Formula, Symmetry, Functional, Theoretical density [g/cm3], Energy relative to the most stable decomposition products [meV atom⁻¹], E_coh per atom [eV atom⁻¹], Density of states at the Fermi level [per eV per atom]
tetragonal SrNi2As2, "I4/mmm, No. 139", r²SCAN+rVV10, 6.60, -8, 4.32, 0.63